Calculated properties

| Crystal | Space group | System | Theory | Remark | Result |
|---|---|---|---|---|---|
| Cu2(PO4)F | C2/c, #15 | neutral Cu vacancy defect, Wyckoff position 8f (0.06, 0.24, 0.0), in the Cu-rich limit | r2SCAN | - | defect formation enthalpy ΔHf 3.53 eV |
| ZnGaAsS | R3m | Zn vacancy | DD-RSH-CAM | further charges may be stable | charge-state transition level (-1/-2) referenced to the VBM 0.68 eV; charge-state transition level (-1/-2) under the CBM 1.51 eV |
| Zn0.75Cd0.25Te | P63mc | random alloy | r²SCAN+rVV10 | - | formation energy per atom -0.52 eV atom⁻¹ |
| NdNiAl | P-62m | (11-20) surface, ending in Al over 2 Nd | r2SCAN | - | workfunction 2.90 eV |
| ilmenite LN | - | Ti-on-Nb substitution | HSE06 | - | charge-state transition level (+2/+1) referenced to the VBM 0.91 eV; charge-state transition level (+2/+1) under the CBM 4.58 eV; charge-state transition level (+1/-1) referenced to the VBM 1.33 eV; charge-state transition level (+1/-1) under the CBM 4.16 eV |
| Bi3TaO7 | C222_1, #20 | (010) slab, terminated by O (out of 4 O), with 2 Bi, 3 O (out of 4 O) and 2 O beneath | r2SCAN | - | γ_surf 0.47 J m-2 |
| La2Ti4O11 | C2/c, #15 | (001) slab, terminated by 2 O, with LaTiO beneath, from the bulk band edges | r2SCAN | - | EA 2.85 eV |
| Ag3AsSe4 | Pmn2_1, #31 | Se vacancy defect, 4b lattice site, (x, y, z) = (0.24, 0.63, 0.5), growth limit where this defect forms most easily | r²SCAN+rVV10 with HSE06 band edges | further charges may be stable; From another starting structure this defect rearranged the whole cell, so a lower form exists, its energies are upper limits, and its levels may be wrong | defect formation enthalpy with the Fermi energy at midgap 0.91 eV |
| Cu2HgGeSe2S2 | C2, #5 | Al-on-Ge substitution | HSE06 | - | charge-state transition level (0/-1) referenced to the VBM 0.02 eV; charge-state transition level (0/-1) under the CBM 0.74 eV |
| distrontium iridium tetroxide (Sr2IrO4) | I4_1/acd, #142 | (103) slab, terminated by SrO (out of Sr2IrO2), with O, SrIrO (out of Sr2IrO2), O, O, Sr2IrO2, O, O, Sr2IrO2 and O beneath | r2SCAN | - | mean of the two principal surface stresses (tension positive) 0.9 N/m |
| copper chromium diselenide (CuCrSe2) | R3m, #160 | (10-11) slab, Se-terminated, with Cr beneath, from the bulk band edges | r2SCAN | - | EA 5.06 eV |
| osmium sesquisilicide (Os2Si3) | Pbcn, #60 | Ge-on-Si substitution, Wyckoff 8d, x = 0.13, y = 0.4, z = 0.4, optimal growth conditions for forming this defect | r²SCAN with HSE06 band edges | - | E_f(q = 0, EF = E_VBM) -0.10 eV |